| Crystal | Space group | Case | Functional | Remark | Result |
|---|---|---|---|---|---|
| a-InZnO (In:Zn = 5:1) | - | 12 Zn atoms, defect-free, quenched sample 4 | DFT (r2SCAN) | not checked against measurements; a learned potential made the glass | mean initial-state Zn 1s binding-energy shift (of the 8 bonded to 4 O, relative to the mean of all) -0.02 eV; mean initial-state Zn 1s binding-energy shift (of the 4 bonded to 5 O, relative to the mean of all) 0.05 eV |
| titanium-doped Si3Ge (P-4m2) containing 7.5×10²⁰ cm⁻³ of substitutional Ti_Si (2.08% of that sublattice) | - | ordered alloy, periodic array of neutral dopants, site beside 2 Si and 2 Ge, at the undoped r2SCAN lattice, no spin-orbit coupling | TASK on r²SCAN geometries | not checked against measurements | energy of the conduction valley at 0.33 of the way from Γ to Z relative to the band edge (undoped host) 0.254 eV |
| bond scission in AlH(CH3)2* yielding Al(CH3)2* + H* on Al-terminated RuAl(100) after adsorption of an additional 14.9 Al atoms nm⁻² | - | 1.07 nm² cell | harmonic transition-state theory on rev-vdW-DF2 | this method missed its lab check on clean surfaces' barriers; the barrier may be too high, as the path starts above the reactants' lowest state; the layer is metastable | log10 of the forward rate constant in s⁻¹ (200 °C) 9.2; log10 of the forward rate constant in s⁻¹ (300 °C) 9.8; log10 of the forward rate constant in s⁻¹ (400 °C) 10.2; log10 of the backward rate constant in s⁻¹ (300 °C, per site at unit coverages) 10.5; log10 of the reaction probability per collision from the gas (300 °C) 0.0 |
| Ru diffusion along the Σ3 (112)[1-10] symmetric tilt grain boundary in bcc Mo | - | - | DFT (r2SCAN) | this method missed its lab check | activation energy including any defect formation (along [1-10]) 3.91 eV; activation energy including any defect formation (along [11-1]) 3.92 eV; activation energy in the easiest direction minus the bulk's -0.02 eV; activation energy in the easiest direction minus the bulk's, plus the segregation energy -0.45 eV |
| CHOH on Ir(111) with 2.5 Me-amd nm⁻² preadsorbed | - | 1.61 nm² cell, Me-amd: N,N'-dimethylacetamidinate | rev-vdW-DF2 | - | shortest bond from adsorbate C to surface Ir 2.09 Å; C-H bond length within the adsorbate 1.11 Å; C-O bond length within the adsorbate 1.39 Å; O-H bond length within the adsorbate 0.99 Å |
| perovskite BaZrO3 with 1 Zr replaced by C in a supercell of 8 formula units | - | stress-free, space group Cm, pseudocubic axes a ≤ b ≤ c | DFT (LDA) | not checked against measurements; the cell is polar, so this may be a frozen ferroelectric's response; includes local shifts around the defects | ionic polarization from formal charges 25.9 μC/cm² |
| an extra Ir atom in amorphous Ta3N5 | - | charge +3, Fermi level at mid-gap, mean over cells' lowest sites | r²SCAN+rVV10 on r²SCAN geometries | not checked against measurements; a learned potential made the glass | solution energy (against bulk Ir) -0.07 eV; solution energy (against a free Ir atom) -7.65 eV |
| gas-phase ion-pair formation e⁻ + W(CO)5(PMe3) → W(CO)4(PMe3)⁻ + CO⁺ + e⁻ | - | - | r²SCAN-D4//ωB97X-D3(BJ) | not checked against measurements | thermochemical threshold energy at 0 K 14.21 eV |
| C | Fd-3m | Co on C's site, charge -2, spin 3/2, about Td symmetry, nucleus: C with 4 C at 1.52 to 1.54 Å, 5.06 Å from the atom with the most spin, mean of 12 alike | PBEsol on HSE06 geometries | - | isotropic ¹³C hyperfine coupling a 0.60 MHz; axial ¹³C hyperfine coupling b (A∥ = a + 2b) 0.28 MHz; net spin on the atom (in its Voronoi cell) 0.004 electrons |
| HF2⁻ attack on a TaO(OH)2-OTaO(OH)2 cluster representing Ta2O5 with Ta–O bond rupture in aqueous medium | - | 2 further explicit waters, etchant at 1 mol/L, a path on which the metal first binds the new group | B3LYP-D4/C-PCM | this method missed its lab check; the metal has fewer neighbors than in many solids, so may react far more easily than its film; the metal may hold too few waters; ωB97M-V's barriers on metals are below measured ones; forms with a further bridge, which can be much lower, were left out | Gibbs energy rise at 25 °C (between the two points that set ωB97M-V's barrier) 68.1 kJ/mol |
| bare rutile TiO2(110) | - | ordered monolayer of the thiol C11H24S (R-SH → RS* + H*, R = undecyl, H* on a surface anion) | optB88-vdW on rev-vdW-DF2 geometries | not checked against measurements; sensitive to the slab's thickness; a small difference, which magnifies errors; at one density or more, not every molecule is bonded to the surface; at one density or more, protons moved, so the layer isn't quite the equation's product | reaction energy per added molecule (on going from 3.49 to 5.23 per nm², negative if favourable) -1.6 eV |
| bare monoclinic-phase HfO2 (-111) substrate | - | F atom (bonded to C; one of 3 alike) of intact adsorbed CF3COOH, coverage 0.76 per nm² | r²SCAN+rVV10 | at best metastable, as a reacted form is lower; a bond of the surface opens | bond length F-C 1.34 Å; height above the adsorbate-free surface's top heavy atom 2.6 Å |
| fluorinated β-Ga2O3(010), with 11.6 F per nm² | - | ligand transfer F* + BCl3 → Cl* + BFCl2, which hands Cl to a top Ga atom (originally bonded to 3 F and 2 O), 1.37 nm² cell | r²SCAN+rVV10 | not checked against measurements; the surface is metastable, as it has a lower form | energy of the most strongly bound state found (relative to the separated reactants) -1.93 eV |
| ZnO (wurtzite), Cd content 8.33% of cation sites | - | (0001) film at -2% biaxial strain, one quasi-random Zn44Cd4O48 cell, uniform polarization reversal through the layered hexagonal structure | DFT (r2SCAN) | the same calculation in r2SCAN+rVV10 missed its lab check; real films switch at far lower fields | intrinsic coercive field from the path's steepest slope (forward) 40.9 MV/cm; intrinsic coercive field from the path's steepest slope (backward) 39.1 MV/cm |
| dangling bond on an As atom bonded to two Ga atoms and one In atom close to the In0.5Ga0.5As(110)/Al2O3 interface | - | 1.1 Å into the In0.5Ga0.5As from interface 2, the lower (110) face of In0.5Ga0.5As against Al2O3, total charge 0, reaction: As-H → bare As + H on a nearby anion | RPBE | one path at one site in one model; an end point may not be fully relaxed; more than one step, with one saddle converged; the path dips below its start; not checked against measurements | forward barrier 0.96 eV |
| a-InGaZnO (In:Ga:Zn = 4:1:1) | - | O atom (bonded to 3 In and 1 Zn at 2.11 to 2.21 Å), defect-free, quenched sample 7 | LAK on r²SCAN geometries | such values missed their lab check; a learned potential made the glass | quadrupole coupling C_Q of ¹⁷O 2.35 MHz |
| bare Si(100) in the buckled-dimer p(2×2) phase | - | reaction SiH(NMe2)3 → SiH(NMe2)2* + NMe2* (dissociative adsorption), 1.18 nm² cell | r²SCAN+rVV10 | - | Si-Si distance at the transition state (a bond that the reaction forms) 2.84 Å; N-Si distance at the transition state (a bond that the reaction forms) 1.92 Å; Si-N distance at the transition state (a bond that the reaction breaks) 1.96 Å; lower bound on the transition state's imaginary frequency 431 cm-1 |
| unpassivated Ta(110) surface | - | reaction AlMe3 → AlMe2* + Me* (dissociative adsorption), 1.23 nm² cell | rev-vdW-DF2//r²SCAN+rVV10 | not checked against measurements | adsorption energy before reaction (negative if bound) -1.73 eV; reaction energy (from the separated reactants to the product) -2.40 eV; reaction energy (from the separated reactants to the product, at the best site found) -2.43 eV |
| aqueous scission of the silicon–oxygen bond in Si(OH)2F-OSi(OH)3 (a molecular model for SiO2) by H3PO4 in the presence of H3O⁺ | - | 3 further explicit waters, etchant at 1 mol/L, its parts already together, associative path | PBE0-D3(BJ)/SMD//B3LYP-D4 | this method missed its lab check | Gibbs energy of the product complex relative to the separated reactants (25 °C) 27.5 kJ/mol |
| antipolar orthorhombic (Pbca) Hf0.5Zr0.5O2 with Si on 3.12% of the cation sites and Ce on 3.12% of the cation sites | - | stress-free, one quasi-random Hf15Zr15SiCeO64 cell | DFT (r2SCAN) | not checked against measurements | shortest edge of the pseudocubic cell 5.029 Å; middle edge of the pseudocubic cell 5.093 Å; longest edge of the pseudocubic cell 5.242 Å |
| oxidative attack of HO2⁻ on the Si–Si bond of the SiHF2–SiH3 cluster model of Si in water | - | 3 further explicit waters, etchant at 1 mol/L, a second alternative to the lowest path found, multistep oxidation | PBE0-D3(BJ)/SMD//B3LYP-D4 | this method missed its lab check; rough, as a constrained structure stands in for a saddle | Gibbs energy barrier at 25 °C (largest rise from the reactants or any minimum reached first) 27.2 kJ/mol |
| ordered Ga0.5Al0.5Sb | P-4m2 | Te_Sb center, an ordered alloy, in the growth that favours it most, with chemical potentials relative to the elements of -0.84 eV for Te and -0.41 eV for Sb | r²SCAN+rVV10 with HSE06 band edges + a hydrogenic model with r²SCAN's band mass | not checked against measurements | formation energy with Fermi level at valence band top (charge 0) 0.86 eV |
| HfO2 with the monoclinic P21/c structure and dual cation substitution by Sc (6.25%) and P (6.25%) | - | stress-free, one quasi-random Hf28Sc2P2O64 cell | HSE06 on r²SCAN+rVV10 geometries | not checked against measurements | energy relative to the polar Pca21 phase -88.2 meV per formula unit |
| Ga-O bond breaking by HBr(aq) in Ga2O3 modeled as a Ga(OH)2(H2O)-OGa(OH)2(H2O) cluster | - | 3 further explicit waters, etchant at 1 mol/L, its parts already together, a path on which the metal first binds the new group | PBE0-D3(BJ)/SMD//B3LYP-D4 | this method missed its lab check; includes the metal's uptake of water; the metal may hold too few waters; forms with a further bridge, which can be much lower, were left out | Gibbs energy of the reactant complex relative to the separated reactants (25 °C) -27.6 kJ/mol; Gibbs energy of the first transition state relative to the separated reactants (Ga-Br forms and H transfer, 25 °C) -13.3 kJ/mol |
| SiICH3/HfSi(210) (Si termination, lattice parameters b < c < a) | - | - | r²SCAN+rVV10//rev-vdW-DF2 | the same calculation in rev-vdW-DF2 missed its lab check | formation energy (against CH4(g), SiH4(g), HI(g) and H2(g)) -1.75 eV |
| gas-phase insertion Ti(CH3)2Cp2 + SiCl2 → Ti(SiCl2CH3)(CH3)Cp2 | - | - | transition-state theory with Eckart tunneling on PW6B95-D3(BJ)//ωB97X-D3(BJ) | the same calculation in ωB97M-V missed its lab check on rates; overstated, as the saddle lies below the reactants; may be far slower at low pressure | log10 of the rate constant in cm³ molecule⁻¹ s⁻¹ (100 °C, high-pressure limit) -12.6; log10 of the rate constant in cm³ molecule⁻¹ s⁻¹ (200 °C, high-pressure limit) -13.2; log10 of the rate constant in cm³ molecule⁻¹ s⁻¹ (300 °C, high-pressure limit) -13.6; log10 of the rate constant in cm³ molecule⁻¹ s⁻¹ (400 °C, high-pressure limit) -13.8 |
| a-GaZnO (Ga:Zn = 2:1) | - | O atom (bonded to 2 Ga and 2 Zn; 2.94 Å from the defect) at interstitial H (charge -1; as H on metal; nearest metals Zn at 1.7 Å, Ga at 1.7 Å, Ga at 2.8 Å, Ga at 3.0 Å and Ga at 3.4 Å) | DFT (r2SCAN) | not checked against measurements; a learned potential made the glass; usually not the lowest form at this charge; without the cell's charged background, about 0.2 eV higher per unit of positive charge; with the core hole its sign may differ | initial-state O 1s binding-energy shift (relative to its element's mean in the defect-free film) 0.65 eV; initial-state O 1s binding-energy shift (relative to the same atom without the defect) 0.00 eV |
| a-InGaO (In:Ga = 1:2) | - | Ga atom (neighbours O at 1.81, 1.87, 1.92, 2.08 and 2.08 Å; nearest metal In at 3.06 Å; 2.73 Å from the defect) at interstitial H (charge +1; as a hydroxyl; nearest metals In at 2.5 Å, In at 2.5 Å, In at 2.7 Å, Ga at 2.7 Å and Ga at 2.7 Å) | r²SCAN ΔSCF | not checked against measurements; a learned potential made the glass; without the cell's charged background, about 0.2 eV higher per unit of positive charge | core-level Ga 2p binding-energy shift (relative to its element's mean in the defect-free film) 0.10 eV |
| pristine NiAl(110) | - | ordered monolayer of the carboxylic acid C7H5F9O2 (R-COOH → RCOO* + ½ H2, R = 1H,1H,2H,2H-perfluorohexyl) | optB88-vdW on rev-vdW-DF2 geometries | this kind of calculation missed its lab check | packing density with the lowest energy per molecule (out of 2.47, 2.89 and 3.46) 2.89 molecules/nm² |
| CoSi2 | Fm-3m | fluorite-type structure, in shear on (110) along [1-10], other stresses relaxed | DFT (r2SCAN) | past the first instability in r2SCAN | true shear stress (at 42% shear strain) 26.1 GPa; true shear stress (at 45.5% shear strain) 27.8 GPa; true shear stress (at 49% shear strain) 28.9 GPa; true shear stress (at 50.5% shear strain) 29.0 GPa; true shear stress (at 52.5% shear strain) 28.9 GPa; true shear stress (at 56% shear strain) 28.0 GPa |
| Ru(0001), with a quarter layer of O in hcp hollows (2×2) | - | reaction TiCl4 → TiCl3* + Cl* (dissociative adsorption), 1.01 nm² cell | r²SCAN+rVV10 | this method missed its lab check on barriers; the product has a lower form; the saddle may be that of another motion | reverse barrier 0.14 eV |
| GaN(10-10) with NH2 and H coadsorbed on all surface Ga and N sites, respectively (one per site) | - | reaction N-H* + GaCl3 → N-GaCl2* + HCl (first ligand exchange), 0.99 nm² cell | rev-vdW-DF2//r²SCAN+rVV10 | r2SCAN+rVV10 missed its lab check on barriers | activation barrier (from the adsorbed state) 0.65 eV; transition-state energy (relative to the separated reactants) -1.44 eV; reverse barrier (from the adsorbed products) 0.92 eV; overall barrier (largest rise from any state to a later one, desorption included) 1.53 eV |